Relaxed structures from a DFT study of these cases:
- the reaction NH2(surface) + HF(g) → F(surface) + NH3(g) on β-Si3N4(10-10) with 4.5 NH2 and 4.5 NH per nm², after replacing 0.8 NH2 per nm² by F
- the reaction NH2(surface) + 1/2 F2(g) → F(surface) + 1/2 N2(g) + H2(g) on β-Si3N4(10-10) with 4.5 NH2 and 4.5 NH per nm², after replacing 0.8 NH2 per nm² by F
- the reaction NH2(surface) + HF(g) → F(surface) + NH3(g) on β-Si3N4(10-10) with 4.5 NH2 and 4.5 NH per nm², after replacing 1.5 NH2 per nm² by F
- the reaction NH2(surface) + 1/2 F2(g) → F(surface) + 1/2 N2(g) + H2(g) on β-Si3N4(10-10) with 4.5 NH2 and 4.5 NH per nm², after replacing 1.5 NH2 per nm² by F
- the reaction NH2(surface) + HF(g) → F(surface) + NH3(g) on β-Si3N4(10-10) with 4.5 NH2 and 4.5 NH per nm², after replacing 3.0 NH2 per nm² by F
- the reaction NH2(surface) + 1/2 F2(g) → F(surface) + 1/2 N2(g) + H2(g) on β-Si3N4(10-10) with 4.5 NH2 and 4.5 NH per nm², after replacing 3.0 NH2 per nm² by F
- the reaction NH2(surface) + HF(g) → F(surface) + NH3(g) on β-Si3N4(10-10) with 4.5 NH2 and 4.5 NH per nm², after replacing 4.5 NH2 per nm² by F
- the reaction NH2(surface) + 1/2 F2(g) → F(surface) + 1/2 N2(g) + H2(g) on β-Si3N4(10-10) with 4.5 NH2 and 4.5 NH per nm², after replacing 4.5 NH2 per nm² by F

They can include metastable forms and reference structures, such as a clean host or a free molecule. Learned potentials proposed many of the starting structures, and made any amorphous part.

The surface at one coverage (FH28N53Si36), relaxed in r2SCAN+rVV10 with the first 48 atoms held:
118
Lattice="11.5584 0 0 -1.5723 11.451 0 0 0 29" pbc="T T F"
H 10.957 0.417 2
H 8.768 2.325 2
H 6.58 4.234 2
H 4.391 6.142 2
H 2.203 8.051 2
H 0.014 9.96 2
H 4.838 0.961 3.159
H 2.649 2.869 3.159
H 0.461 4.778 3.159
H 9.831 6.686 3.159
H 7.642 8.595 3.159
H 5.454 10.504 3.159
Si 10.872 0.317 3.477
Si 8.683 2.225 3.477
Si 6.495 4.134 3.477
Si 4.306 6.042 3.477
Si 2.118 7.951 3.477
Si -0.071 9.859 3.477
N 5.232 0.477 3.955
N 9.247 0.663 3.975
N 3.044 2.386 3.955
N 7.058 2.571 3.975
N 0.855 4.294 3.955
N 4.87 4.48 3.975
N 10.225 6.203 3.955
N 2.681 6.388 3.975
N 8.037 8.111 3.955
N 0.493 8.297 3.975
N 5.848 10.02 3.955
N 9.863 10.205 3.975
N 0.355 1.511 4.179
N 9.725 3.42 4.179
N 7.536 5.328 4.179
N 5.348 7.237 4.179
N 3.159 9.145 4.179
N 0.971 11.054 4.179
Si 1.998 1.187 4.629
Si -0.191 3.095 4.629
Si 9.18 5.003 4.629
Si 6.991 6.912 4.629
Si 4.803 8.82 4.629
Si 2.614 10.729 4.629
Si 6.138 1.516 4.997
Si 3.95 3.425 4.997
Si 1.761 5.333 4.997
Si -0.427 7.242 4.997
Si 8.943 9.15 4.997
Si 6.754 11.059 4.997
N 7.254 0.6 5.947
N 5.06 2.506 5.945
N 2.872 4.416 5.947
N 0.684 6.323 5.946
N 10.055 8.233 5.943
N 7.869 10.144 5.948
N 2.13 1.277 6.354
N -0.064 3.18 6.355
N 9.302 5.083 6.358
N 7.114 6.992 6.36
N 4.925 8.899 6.361
N 2.748 10.815 6.355
Si 3.252 0.356 7.298
Si 1.058 2.265 7.303
Si 10.415 4.156 7.31
Si 8.224 6.062 7.31
Si 6.041 7.976 7.313
Si 3.857 9.891 7.313
Si 7.378 0.728 7.677
Si 5.182 2.635 7.672
Si 2.995 4.545 7.674
Si 0.803 6.439 7.672
Si 10.167 8.341 7.666
Si 7.979 10.272 7.677
N 6.812 2.301 8.143
N 4.627 4.211 8.145
N 0.24 8.012 8.146
N 9.013 0.396 8.164
N 2.438 6.121 8.152
N 9.619 9.918 8.15
N 0.158 1.208 8.345
N 4.142 1.421 8.304
N 1.95 3.336 8.3
N -0.244 5.234 8.307
N 9.127 7.137 8.312
N 6.948 9.05 8.308
N 0.768 10.749 8.329
N 4.765 10.961 8.306
N 9.52 3.115 8.361
N 7.335 5.025 8.373
N 5.147 6.94 8.379
N 2.951 8.856 8.378
Si -0.854 11.101 8.747
Si 1.314 9.179 8.827
Si 10.098 1.566 8.881
Si 7.897 3.449 8.85
Si 5.707 5.361 8.853
Si 3.517 7.278 8.856
H 9.532 6.657 9.106
H 7.324 8.594 9.13
H 5.123 10.52 9.143
H 4.485 0.991 9.153
H 2.238 2.938 9.184
H 0.096 4.796 9.155
F -0.912 10.963 10.358
N 7.879 3.166 10.546
N 1.187 8.953 10.537
N 10.184 1.489 10.586
N 5.659 5.093 10.557
N 3.464 7.043 10.567
H 0.238 8.935 10.887
H 10.85 0.856 10.999
H 6.994 3.394 10.985
H 4.754 5.319 10.958
H 2.57 7.327 10.956
H 9.313 1.52 11.094
H 8.641 3.581 11.067
H 6.374 5.583 11.081
H 4.194 7.535 11.069
H 1.707 9.614 11.103

The surface at one coverage (F2H26N52Si36), relaxed in r2SCAN+rVV10 with the first 48 atoms held:
116
Lattice="11.5584 0 0 -1.5723 11.451 0 0 0 29" pbc="T T F"
H 10.957 0.417 2
H 8.768 2.325 2
H 6.58 4.234 2
H 4.391 6.142 2
H 2.203 8.051 2
H 0.014 9.96 2
H 4.838 0.961 3.159
H 2.649 2.869 3.159
H 0.461 4.778 3.159
H 9.831 6.686 3.159
H 7.642 8.595 3.159
H 5.454 10.504 3.159
Si 10.872 0.317 3.477
Si 8.683 2.225 3.477
Si 6.495 4.134 3.477
Si 4.306 6.042 3.477
Si 2.118 7.951 3.477
Si -0.071 9.859 3.477
N 5.232 0.477 3.955
N 9.247 0.663 3.975
N 3.044 2.386 3.955
N 7.058 2.571 3.975
N 0.855 4.294 3.955
N 4.87 4.48 3.975
N 10.225 6.203 3.955
N 2.681 6.388 3.975
N 8.037 8.111 3.955
N 0.493 8.297 3.975
N 5.848 10.02 3.955
N 9.863 10.205 3.975
N 0.355 1.511 4.179
N 9.725 3.42 4.179
N 7.536 5.328 4.179
N 5.348 7.237 4.179
N 3.159 9.145 4.179
N 0.971 11.054 4.179
Si 1.998 1.187 4.629
Si -0.191 3.095 4.629
Si 9.18 5.003 4.629
Si 6.991 6.912 4.629
Si 4.803 8.82 4.629
Si 2.614 10.729 4.629
Si 6.138 1.516 4.997
Si 3.95 3.425 4.997
Si 1.761 5.333 4.997
Si -0.427 7.242 4.997
Si 8.943 9.15 4.997
Si 6.754 11.059 4.997
N 5.065 2.508 5.949
N 2.872 4.413 5.944
N 10.058 8.234 5.949
N 7.865 10.139 5.944
N 7.252 0.6 5.95
N 0.686 6.325 5.95
N 2.126 1.273 6.355
N -0.064 3.186 6.354
N 9.299 5.088 6.356
N 7.119 6.998 6.355
N 4.929 8.912 6.354
N 2.733 10.814 6.356
Si 3.238 0.351 7.314
Si 1.058 2.264 7.299
Si 10.427 4.179 7.304
Si 8.231 6.077 7.314
Si 6.051 7.99 7.299
Si 3.861 9.904 7.304
Si 7.372 0.739 7.678
Si 5.196 2.632 7.679
Si 2.994 4.533 7.667
Si 0.807 6.464 7.678
Si 10.189 8.358 7.679
Si 7.987 10.258 7.667
N 9.013 0.388 8.146
N 4.625 4.207 8.145
N 2.447 6.113 8.146
N 9.618 9.932 8.145
N 6.836 2.317 8.165
N 0.27 8.043 8.165
N 0.152 1.216 8.342
N 4.146 1.425 8.301
N 1.95 3.333 8.3
N -0.233 5.251 8.293
N 5.145 6.942 8.342
N 9.139 7.151 8.301
N 6.943 9.058 8.3
N 4.76 10.977 8.293
N 9.528 3.131 8.355
N 7.326 5.048 8.378
N 2.963 8.856 8.355
N 0.76 10.774 8.378
Si 10.088 1.57 8.758
Si 5.695 5.369 8.837
Si 3.523 7.296 8.758
Si -0.87 11.095 8.837
Si 7.91 3.494 8.892
Si 1.345 9.22 8.892
H 4.417 1.033 9.193
H 2.246 2.928 9.177
H -0.024 4.906 9.22
H 9.41 6.759 9.193
H 7.24 8.652 9.176
H 4.968 10.632 9.22
F 10.01 1.431 10.365
F 3.444 7.156 10.365
N 5.593 5.13 10.541
N -0.972 10.856 10.541
N 7.982 3.451 10.596
N 1.416 9.177 10.596
H 4.66 5.141 10.929
H 9.653 10.867 10.929
H 8.575 2.769 11.04
H 2.009 8.495 11.04
H 1.188 0.002 11.109
H 7.116 3.602 11.092
H 6.181 5.726 11.11
H 0.55 9.328 11.092

The surface at one coverage (F4H22N50Si36), relaxed in r2SCAN+rVV10 with the first 48 atoms held:
112
Lattice="11.5584 0 0 -1.5723 11.451 0 0 0 29" pbc="T T F"
H 10.957 0.417 2
H 8.768 2.325 2
H 6.58 4.234 2
H 4.391 6.142 2
H 2.203 8.051 2
H 0.014 9.96 2
H 4.838 0.961 3.159
H 2.649 2.869 3.159
H 0.461 4.778 3.159
H 9.831 6.686 3.159
H 7.642 8.595 3.159
H 5.454 10.504 3.159
Si 10.872 0.317 3.477
Si 8.683 2.225 3.477
Si 6.495 4.134 3.477
Si 4.306 6.042 3.477
Si 2.118 7.951 3.477
Si -0.071 9.859 3.477
N 5.232 0.477 3.955
N 9.247 0.663 3.975
N 3.044 2.386 3.955
N 7.058 2.571 3.975
N 0.855 4.294 3.955
N 4.87 4.48 3.975
N 10.225 6.203 3.955
N 2.681 6.388 3.975
N 8.037 8.111 3.955
N 0.493 8.297 3.975
N 5.848 10.02 3.955
N 9.863 10.205 3.975
N 0.355 1.511 4.179
N 9.725 3.42 4.179
N 7.536 5.328 4.179
N 5.348 7.237 4.179
N 3.159 9.145 4.179
N 0.971 11.054 4.179
Si 1.998 1.187 4.629
Si -0.191 3.095 4.629
Si 9.18 5.003 4.629
Si 6.991 6.912 4.629
Si 4.803 8.82 4.629
Si 2.614 10.729 4.629
Si 6.138 1.516 4.997
Si 3.95 3.425 4.997
Si 1.761 5.333 4.997
Si -0.427 7.242 4.997
Si 8.943 9.15 4.997
Si 6.754 11.059 4.997
N 5.063 2.503 5.948
N 2.877 4.416 5.95
N 0.69 6.324 5.95
N 10.056 8.229 5.948
N 7.255 0.598 5.95
N 7.87 10.142 5.95
N 2.118 1.285 6.354
N -0.073 3.191 6.353
N 9.299 5.102 6.353
N 7.11 7.011 6.353
N 4.92 8.916 6.353
N 2.734 10.827 6.353
Si 3.251 0.38 7.3
Si 1.057 2.285 7.306
Si 10.429 4.191 7.306
Si 8.243 6.105 7.3
Si 6.05 8.01 7.306
Si 3.863 9.916 7.305
Si 7.397 0.732 7.678
Si 5.192 2.638 7.672
Si 3.005 4.564 7.677
Si 0.832 6.457 7.678
Si 10.185 8.363 7.672
Si 7.998 10.29 7.678
N 6.834 2.314 8.141
N 4.65 4.221 8.14
N 0.269 8.039 8.14
N 9.643 9.946 8.141
N 9.039 0.421 8.161
N 2.474 6.146 8.161
N 4.151 1.439 8.29
N 1.964 3.354 8.284
N -0.221 5.257 8.287
N 9.143 7.164 8.289
N 6.956 9.079 8.284
N 4.772 10.982 8.287
N 0.156 1.243 8.362
N 9.513 3.159 8.359
N 7.335 5.068 8.362
N 5.149 6.968 8.362
N 2.948 8.885 8.359
N 0.769 10.793 8.362
Si 7.891 3.501 8.779
Si 5.704 5.409 8.779
Si 1.326 9.226 8.779
Si -0.861 11.135 8.78
Si 10.098 1.612 8.887
Si 3.532 7.338 8.886
H 4.237 1.189 9.264
H 2.003 3.139 9.27
H -0.133 5 9.26
H 9.217 6.924 9.267
H 6.993 8.865 9.27
H 4.866 10.719 9.258
F 7.786 3.375 10.373
F 5.604 5.279 10.374
F 1.22 9.1 10.373
F -0.96 11.005 10.374
N 10.122 1.631 10.587
N 3.555 7.356 10.587
H 10.62 0.92 11.098
H 9.341 2.001 11.105
H 4.052 6.643 11.098
H 2.774 7.726 11.104

The surface at one coverage (F6H18N48Si36), relaxed in r2SCAN+rVV10 with the first 48 atoms held:
108
Lattice="11.5584 0 0 -1.5723 11.451 0 0 0 29" pbc="T T F"
H 10.957 0.417 2
H 8.768 2.325 2
H 6.58 4.234 2
H 4.391 6.142 2
H 2.203 8.051 2
H 0.014 9.96 2
H 4.838 0.961 3.159
H 2.649 2.869 3.159
H 0.461 4.778 3.159
H 9.831 6.686 3.159
H 7.642 8.595 3.159
H 5.454 10.504 3.159
Si 10.872 0.317 3.477
Si 8.683 2.225 3.477
Si 6.495 4.134 3.477
Si 4.306 6.042 3.477
Si 2.118 7.951 3.477
Si -0.071 9.859 3.477
N 5.232 0.477 3.955
N 9.247 0.663 3.975
N 3.044 2.386 3.955
N 7.058 2.571 3.975
N 0.855 4.294 3.955
N 4.87 4.48 3.975
N 10.225 6.203 3.955
N 2.681 6.388 3.975
N 8.037 8.111 3.955
N 0.493 8.297 3.975
N 5.848 10.02 3.955
N 9.863 10.205 3.975
N 0.355 1.511 4.179
N 9.725 3.42 4.179
N 7.536 5.328 4.179
N 5.348 7.237 4.179
N 3.159 9.145 4.179
N 0.971 11.054 4.179
Si 1.998 1.187 4.629
Si -0.191 3.095 4.629
Si 9.18 5.003 4.629
Si 6.991 6.912 4.629
Si 4.803 8.82 4.629
Si 2.614 10.729 4.629
Si 6.138 1.516 4.997
Si 3.95 3.425 4.997
Si 1.761 5.333 4.997
Si -0.427 7.242 4.997
Si 8.943 9.15 4.997
Si 6.754 11.059 4.997
N 7.254 0.596 5.948
N 5.065 2.505 5.948
N 2.877 4.413 5.948
N 0.688 6.322 5.948
N 10.058 8.23 5.948
N 7.87 10.139 5.948
N 2.114 1.288 6.354
N -0.074 3.196 6.354
N 9.295 5.105 6.354
N 7.107 7.013 6.354
N 4.919 8.922 6.354
N 2.73 10.83 6.354
Si 3.251 0.386 7.306
Si 1.063 2.295 7.306
Si 10.433 4.204 7.306
Si 8.245 6.112 7.306
Si 6.056 8.021 7.306
Si 3.868 9.929 7.306
Si 7.392 0.743 7.673
Si 5.204 2.652 7.673
Si 3.015 4.561 7.673
Si 0.827 6.469 7.673
Si 10.197 8.377 7.673
Si 8.008 10.286 7.673
N 9.039 0.421 8.134
N 6.85 2.33 8.134
N 4.662 4.239 8.134
N 2.473 6.147 8.134
N 0.285 8.056 8.134
N 9.655 9.964 8.134
N 4.163 1.449 8.284
N 1.975 3.358 8.284
N -0.214 5.266 8.284
N 9.156 7.175 8.284
N 6.968 9.083 8.284
N 4.779 10.992 8.284
N 0.16 1.266 8.379
N 9.529 3.174 8.379
N 7.341 5.083 8.379
N 5.153 6.991 8.379
N 2.964 8.9 8.379
N 0.776 10.808 8.379
Si 10.086 1.605 8.811
Si 7.897 3.513 8.811
Si 5.709 5.422 8.811
Si 3.52 7.33 8.811
Si 1.332 9.239 8.811
Si -0.857 11.147 8.811
H 4.139 1.291 9.281
H 1.95 3.2 9.281
H -0.238 5.108 9.281
H 9.132 7.017 9.281
H 6.943 8.925 9.281
H 4.755 10.834 9.281
F 9.978 1.473 10.389
F 7.789 3.382 10.389
F 5.601 5.29 10.389
F 3.412 7.199 10.389
F 1.224 9.107 10.389
F -0.965 11.016 10.389
